Calculated properties

BaNiO₂ in Cmcm by PBE => density 5.88 g/cm³, energy above competing phases -105 meV/atom, cohesive energy 5.03 eV/atom
cubic AlZnCuMn in F-43m by r2SCAN => volume 14 Å³ per atom
RbMn2F6 in Imma by r2SCAN+U => formation energy -2.9 eV per atom
tetragonal Ru$_{4}$CaRbSiAs$_{3}$ in I4/mmm by r2SCAN => magnetic moment 0.0 μB per atom